First-principles data

amorphous HfO2 with 6.7 OH per nm², reaction C3H3N2* + H* → imidazole at a full inhibitor layer of imidazole (bound by imidazole + OH* → C3H3N2* + H2O; 3.3 per nm²), 1.19 nm² cell
functional: ωB97M-V//r2SCAN+rVV10
remark: r2SCAN+rVV10 missed its lab check on layers' densities and losses; one patch of a glass that a learned potential made
ΔE‡: 0.26 eV

O-terminated TiN(111) with 1 ML O on the sites of the next N layer and H on 1/3 of the O atoms, reaction Ru(C6H6)(chd) → C12H13Ru* + H* (by C-H scission; Ru(C6H6)(chd) = (benzene)(1,3-cyclohexadiene)ruthenium), 0.93 nm² cell
functional: RPBE//r2SCAN+rVV10
remark: r2SCAN+rVV10 missed its lab check on barriers; a higher saddle may lie on the way; a structure isn't fully relaxed; other bonds change too
activation barrier from the adsorbed state: 3.60 eV
TS energy relative to separated reactants: 3.79 eV

methylated amorphous SiO2 with 2.8 Si-CH3/nm² and 1.4 OH/nm² (model of SiOCH), reaction C4H7O2* + H2 → nPrCOOH + H* at a full inhibitor layer of butanoic acid (bound by nPrCOOH + OH* → C4H7O2* + H2O; 0.7 per nm²), 1.45 nm² cell
functional: r2SCAN+rVV10
remark: this method missed its lab check on layers' densities and losses; one patch of a glass that a learned potential made; the slab may have a lower form
activation barrier from the adsorbed state: 1.50 eV
TS energy relative to separated reactants: 1.41 eV
reaction energy to the adsorbed products, relative to the separated reactants: 0.62 eV
overall energy change of reaction from isolated reactants to isolated products: 1.22 eV
desorption energy of the gaseous by-product: 0.61 eV